{"formula": "Sc3As2Se", "sg": "C2/m, No. 12", "case": "Ge substituting for As, 1 out of 10", "xc": "r²SCAN", "density of states N(E) averaged over approximately E_F ± 0.4 eV [states/eV per atom]": 0.279}
{"formula": "HfZr3STe7", "sg": "P3m1, No. 156", "case": "Ti substituting for Hf, 1 out of 4", "xc": "r2SCAN+D3(BJ)", "energy of substitution [eV]": 0.58}
{"formula": "AgP2VS6", "case": "Sb substituting for P in a sheet, 1 out of 4", "xc": "r2SCAN+D3(BJ)-ATM", "remark": "not the ground state", "net μ_spin per cell [μB]": 4, "highest spin moment of any atom [μB]": 1.838}
{"formula": "YbMgGe", "sg": "Pnma, No. 62", "case": "neutral H at an interstitial site, 24-atom simulation cell", "xc": "MS-PBEl", "density of states N(E) averaged over approximately E_F ± 0.4 eV [states/eV per atom]": 0.245}
{"formula": "Ag2CuAsO4", "sg": "P1, No. 1", "xc": "GGA-PBEsol", "bulk modulus B [GPa]": 79}
{"formula": "EuAgSeF", "sg": "P4/nmm", "case": "(101) surface, 11.1 Å film", "xc": "HISS", "highest spin moment of any atom [μB]": 6.872}
{"formula": "CoPt3", "sg": "Pm-3m, No. 221", "case": "Mg substituting for Pt, 1 out of 24", "xc": "HSE", "density of states N(E) averaged over approximately E_F ± 0.4 eV [states/eV per atom]": 0.519, "spin polarisation in the vicinity of the Fermi level [%]": -7.82, "highest spin moment of any atom [μB]": 2.498}
{"formula": "Zr4NbPd3", "sg": "P4/mmm", "case": "(110) surface, 7.2 Å film", "xc": "HSEsol", "density of states N(E) averaged over approximately E_F ± 0.2 eV [states/eV per atom]": 0.987}
{"formula": "Ti2IrNiCu2Al2", "sg": "P-4m2, No. 115", "xc": "r2SCAN+rVV10", "density of states N(E) averaged over approximately E_F ± 0.4 eV [states/eV per atom]": 0.535}
{"formula": "zincblende MgSe", "case": "Cd substituting for Mg, 1 out of 27", "xc": "vdW-DF2", "computed maximum gap around the Fermi energy [eV]": 2.192, "computed energy gap between occupied and unoccupied states [eV]": 2.192, "experiment": "undoped MgSe (zinc blende, F-43m): band gap 4.05 eV (300 K)"}
{"formula": "Co5Pt6Cu", "sg": "Cmmm", "case": "(010) surface, 5.7 Å film", "xc": "r²SCAN", "E_vac − E_F [eV]": 5.10}
{"formula": "Li4Sr2AsPH2", "sg": "Amm2, No. 38", "xc": "DD-RSH-CAM", "computed band gap [eV]": 2.21}